Computed values

Q: What does PBEsol ΔSCF on r2SCAN+rVV10 geometries give for a C atom (in C5H5O3Ru; bonded to H, O and 2 C; one of 2 alike) of the adsorbed product of the step O-Ru(C5H5)* + O3 → O-Ru(C5H5O3)* (earlier: RuCp2 binds at O-H and loses Cp as CpH) on α-cristobalite SiO2(101) surface with 4.9 single silanol groups per nm² (surface coverage 0.61 nm⁻²) (remark: not checked against measurements; the product may have lower forms)?
A: The core-level C 1s binding-energy shift (relative to C bonded to H, 2 C and Ru in gaseous RuCp2) is 1.78 eV.

Q: What does PBEsol ΔSCF on r2SCAN+rVV10 geometries give for a C atom (in C11H10Co2O5; bonded to 2 C and 2 Co) of the adsorbed product of the step CCTBA → CO* + C11H10Co2O5* (CCTBA dissociates at its Co-C bond) on clean m-HfO2(-111) (surface coverage 0.76 nm⁻²) (remark: not checked against measurements; the product may have lower forms)?
A: The core-level C 1s binding-energy shift (relative to C bonded to 2 C and 2 Co in gaseous CCTBA) is -0.69 eV.

Q: What does PBEsol ΔSCF on r2SCAN+rVV10 geometries give for a C atom (in C2H5; bonded to 2 H and C, and to 2 Cu of the surface) of the adsorbed product of the step ZnEt* → Zn* + Et* (earlier: ZnEt2 dissociates at its bond to Et) on adsorbate-free Cu(111) (surface coverage 1.14 nm⁻²) (remark: not checked against measurements; the product may have lower forms)?
A: The core-level C 1s binding-energy shift (relative to C bonded to 3 H and C in gaseous ZnEt2, after adding the adsorbate-free surface's work function) is -1.84 eV.

Q: What does r2SCAN ΔSCF on r2SCAN+rVV10 geometries give for a C atom (in a molecule with no bond to the surface; bonded to 3 H and N; one of 2 alike) of intact adsorbed 1,3-dimethylimidazol-2-ylidene on Si(100)-(2×1), with one OH and one H on each dimer, and every OH on the same side of the row (coverage 0.85 per nm²) (remark: not checked against measurements; the surface is metastable, as it has a lower form; at best metastable, as a reacted form is lower)?
A: The core-level C 1s binding-energy shift (relative to C bonded to 3 H and N in gaseous IMe) is -0.27 eV, the initial-state part of the C 1s shift (relative to C bonded to 3 H and N in gaseous IMe) is 0.98 eV and the final-state (screening) part of the C 1s shift (relative to C bonded to 3 H and N in gaseous IMe) is -1.25 eV.

Task: estimate the PBEsol ΔSCF on r2SCAN+rVV10 geometries result for a C atom (in C8H26HfN4; bonded to 3 H and N; one of 8 alike) of reacted Hf(NMe2)4 (turned into C8H26HfN4 (with H2 from the slab, on O)) on monoclinic ZrO2(001) hydroxylated to 7.5 bridged OH groups/nm² (surface coverage 0.93 nm⁻²) (remark: not checked against measurements; other products may be lower).
Answer: core-level C 1s binding-energy shift (relative to C bonded to 3 H and N in gaseous Hf(NMe2)4, a mean over 8 such atoms) -0.11 eV

Task: estimate the HSE06 ΔSCF on r2SCAN+rVV10 geometries result for a C atom (in C3H9Si; bonded to 3 H and Si; one of 3 alike) of the adsorbed product of the step SiMe3(NMe2) → SiMe3* + NMe2* on pristine InAs (110) facet (surface coverage 0.64 nm⁻²) (remark: not checked against measurements; the product may have lower forms).
Answer: core-level C 1s binding-energy shift (relative to C bonded to 3 H and Si in gaseous SiMe3(NMe2)) -0.93 eV

Q: What does PBEsol ΔSCF on r2SCAN+rVV10 geometries give for a C atom (bonded to 3 C and Hf; one of 2 alike) of intact adsorbed Hf(MeCp)2Me(OMe) on adsorbate-free Mo(110) (surface coverage 0.65 nm⁻²) (remark: not checked against measurements; partly dissociated, with a bond stretched by over 18%; at best metastable, as a reacted form is lower)?
A: The core-level C 1s binding-energy shift (relative to C bonded to 3 C and Hf in gaseous Hf(MeCp)2Me(OMe), after adding the adsorbate-free surface's work function) is -0.28 eV.

Task: estimate the PBEsol ΔSCF on r2SCAN+rVV10 geometries result for a C atom (bonded to 3 H and C; one of 5 alike) of intact adsorbed Ta(OEt)5 on hydroxylated α-Al2O3(0001) surface with 15.3 bridging OH groups per nm² (surface coverage 0.73 nm⁻²) (remark: not checked against measurements).
Answer: core-level C 1s binding-energy shift (relative to C bonded to 3 H and C in gaseous Ta(OEt)5) -0.89 eV